DFT results

According to PBEsol, the (010) surface of La6C2N (space group C2/m) (3.6 Å film) has a mean NN distance of 2.319 Å, a slab thickness between the outermost nuclei of 2.386 Å and a minimum interatomic distance of 2.303 Å.
According to HSE06, SnSb2Te4 (space group R-3m) has a calculated width of the largest electronic gap close to EF of 0.528 eV and a calculated electronic gap between occupied and empty levels of 0.528 eV.
At the optPBE-vdW level, the (100) surface plane of Pt7ZnSi2 (space group I4/mmm) (7.9 Å film) (remark: doubtful: it includes the strain energy of another functional's geometry) shows a specific surface energy of 1.74 J/m^2.
At the r²SCAN+rVV10 level, the K(Ca) defect in CsCaP (space group P4/nmm) (1 in 8) shows a ΔE_sub of 2.85 eV.
According to N12, NbSi7C8 (space group P-4m2) has an electronic density of states near the Fermi level (within about 0.4 eV) of 0.262 states/eV per atom.
According to vdW-DF-C09, the (001) surface plane of BiGaO3 (space group P2_1/c) (15.1 Å film) has an electron affinity χ of 2.71 eV.
At the PBEsol level, V4AuC2S (space group P-6m2) shows a single-crystal elastic constant C33 of 339.6 GPa, a single-crystal elastic constant C44 of 99.54 GPa, a Poisson's ratio (Voigt–Reuss–Hill average) of 0.295, a speed of sound (longitudinal, polycrystalline) of 6.550 km/s, a transverse sound velocity vt of the polycrystalline aggregate of 3.533 km/s and a Debye temperature from elastic wave velocities of 520.0 K.
At the rev-vdW-DF2 level, the Sc(Ba) defect in tetragonal BaTiO3 (1 in 8) (remark: doubtful: it includes the strain energy of another functional's geometry) shows a ΔE_sub of 0.66 eV.
At the HSE06 level, NH4At (space group P-43m) shows an a of 4.463 Å, a crystallographic density Dx of 4.260 g/cm^3, a mean NN distance of 1.331 Å and a minimum interatomic distance of 1.030 Å.
According to PET-MAD-S 1.6+D3(BJ) (machine-learned potential), Rb2LiAs (space group Cmcm) has a Hill shear modulus of 6.28 GPa, an isotropic Young's modulus in the Voigt–Reuss–Hill (VRH) scheme of 16.80 GPa, a Poisson's ratio (Voigt–Reuss–Hill average) of 0.338, a speed of sound (longitudinal, polycrystalline) of 2.837 km/s, a transverse sound velocity vt of the polycrystalline aggregate of 1.402 km/s and a Debye temperature from elastic wave velocities of 146.3 K.
At the PBEsol level, Fe2Pt2PdNi3 (space group P4mm) shows an a of 3.747 Å and a c of 7.133 Å.
According to PBEsol, the H(O) defect in cubic antiperovskite Ca3GeO (1 in 7) has a ΔE_sub of 6.16 eV.